First-principles data

Crystal, Symmetry, Method, K_0 [GPa]
Pd3AgSn4 intermetallic, "P63/mmc, hexagonal", r²SCAN, 101
ZrNiPd2 intermetallic, "P63/mmc, hexagonal", r²SCAN, 187